Computed values

monoclinic P21/c HfO2 with 6.25% cation-site La doping and 1.56% of O sites vacant for charge compensation, film constrained in plane to the (111) net of the polar phase, biaxially strained by -3%, own lowest-energy orientation, alloy modeled by one Hf30La2O63 SQS / DFT-PBEsol (remark: not checked against measurements) / max(a_pc, b_pc, c_pc) 5.303 Å